| compound | space group | case | method | remark | result |
|---|---|---|---|---|---|
| Nb3Sn2C2 | R-3m | - | r2SCAN | - | net magnetic moment μ 0.00 μ_B/atom |
| Ca2HfGeO6 | P21/c | (001) surface, against: GaAs | band alignment (HSE06, as a correction to r2SCAN) | from the mean of two faces 1.8 eV apart; about 1.3 eV more on a face of like energy | limiting band-offset barrier for carriers from GaAs at the most stable face (HSE06) 1.15 eV |
| CsKAgSeBr | Cmc2_1 | - | r2SCAN | - | ε_elec from r2SCAN 4.48 |
| Hf3In2C2 | P-3m1 | - | r2SCAN | - | net magnetic moment μ 0.00 μ_B/atom |
| MoTe2OF5 | P-1 | - | HSE06 | - | computed band-gap energy 1.67 eV |
| CuTa2S4 | Pmn2_1 | - | r2SCAN | - | bulk modulus K 96 GPa |
| La4CuSb4 | P-43m | - | r2SCAN | - | D_calc 6.41 g/cm^3; energy above the convex hull of competing phases 48 meV/atom; energy of cohesion 4.62 eV/atom; total density of states (TDOS) at EF 0.27 per eV per atom |
| (NH4)2CsAgZn4F12 | Pm | - | HSE06 | - | computed direct band gap 5.38 eV; computed electronic band gap Eg with SOC included 5.13 eV |
| NdAl3C3 | P6_3/mmc | - | r2SCAN | - | bulk modulus K 159 GPa |
| ZnTiTeO6 | P312 | - | r2SCAN | - | enthalpy of formation -1.90 eV/atom |
| holmium oxytelluride | I4/mmm | - | r2SCAN+rVV10 | - | bulk modulus K 94 GPa |
| LiSc6RhBr12 | R-3 | - | r2SCAN | - | V/N 27.0 Å^3/atom |